Calculated properties

According to PBEsol on HSE06 geometries, a fluorine–yttrium defect pair (F_O–Y_Zr) in ordered Hf₀.₅Zr₀.₅O₂ in Pc (polar orthorhombic phase, Hf and Zr in alternate (001) planes, charge -1, spin 1/2, on the O site with 1 Hf and 2 Zr at a mean 2.11 Å, about C1 symmetry, nucleus: Hf with 7 O at 2.06 to 2.23 Å, 3.39 Å from the atom with the most spin) (remark: hardly checked against measurements for such a metal; this charge is never the stable one; the isotropic part lacks core polarization) has a Hf-177 isotropic HFCC of 24.3 MHz and a ¹⁷⁷Hf anisotropic hyperfine parameter b (A∥ = a + 2b) of -1.00 MHz.
According to HSE06, interstitial hydrogen near the interface between amorphous Al₂O₃ and bixbyite In₂O₃(001) (4.9 Å into the amorphous Al2O3 from interface 2, bonded to 1 O at charge +1, bonded to 2 Al at charge -1) (remark: one site in one model; a metastable level; its depth differs with its charge; this method missed its lab check) has a (0/-1) charge-transition level measured from the valence-band top of bixbyite In₂O₃ of 2.33 eV, a transition level below conduction band of bixbyite In2O3 (0/-1) of 0.27 eV, a trap energy ET − EV for the 0/-1 transition, with respect to the a-Al₂O₃ valence band of 2.07 eV and an E_CBM(a-Al₂O₃) − ε(0/-1) of 3.37 eV.
At the rev-vdW-DF2 level, the reaction Hf(cyclo[CCHCHCHCH])(Cp)* → Hf(Cp)* + cyclo[CCHCHCHCH]* on Si-terminated HfSi(210) (axes b < c < a) shows a stretched Hf-C bond length in the TS geometry (bond breaking) of 2.87 Å, a magnitude of the imaginary vibrational wavenumber at the saddle point, slab kept rigid of 45 cm^-1, a total net Bader charge of the adsorbed species in the TS geometry of -0.70 e and a ΔE_ZPE‡ for the forward reaction of 0.00 eV.
According to transition-state theory with Eckart tunneling on ωB97M-V//ωB97X-D3(BJ), the homogeneous gas reaction in which SiH₂ICH₂CH₃ and Zn(C₂H₅)₂ swap ligands to yield SiH₂(CH₂CH₃)₂ and Zn(C₂H₅)I (remark: not checked against measurements) has a log10 k at 100 °C (high-pressure limit, k in cm³ molecule⁻¹ s⁻¹) of -28.0, a log10 k at 200 °C (high-pressure limit, k in cm³ molecule⁻¹ s⁻¹) of -25.5, a log10 k at 300 °C (high-pressure limit, k in cm³ molecule⁻¹ s⁻¹) of -23.9 and a log10 k at 400 °C (high-pressure limit, k in cm³ molecule⁻¹ s⁻¹) of -22.7.